bilayer of GaSe-type GaInS2 (S-Ga-In-S from the bottom) sliding from AbbA BaaB to AbbA CbbC stacking, stacking sequence read from the bottom up, capital letters denote anions by r2SCAN+rVV10 (remark: not checked against measurements) → E_b,slide out of AbbA CbbC stacking 12.91 meV per unit cell
0°-aligned MgBr2-on-ZrSe2 heterobilayer shifting laterally from AbC AbC to AbC BcA registry, stacking listed bottom to top, anions in uppercase, layers strained to a common in-plane lattice constant by r2SCAN+rVV10 (remark: not checked against measurements) → barrier to interlayer sliding from the AbC AbC stacking order 16.87 meV per unit cell, sliding barrier per unit area out of AbC AbC stacking 1.347 meV/Å², sliding energy barrier from AbC BcA stacking 7.68 meV per unit cell, maximum restoring shear stress for interlayer sliding away from AbC AbC stacking 281 MPa
an antiparallel bilayer of MgCl2 on ZrS2 sliding from AbC AcB to AbC BaC stacking, sites lettered from the bottom, anions in capitals, strained to a common lattice by r2SCAN+rVV10 (remark: not checked against measurements) → interlayer sliding barrier, starting from the AbC AcB stacking 14.61 meV per unit cell, sliding barrier per unit area out of AbC AcB stacking 1.264 meV/Å², interlayer sliding barrier, starting from the AbC BaC stacking 7.50 meV per unit cell, peak interlayer shear stress (AbC AcB start) 278 MPa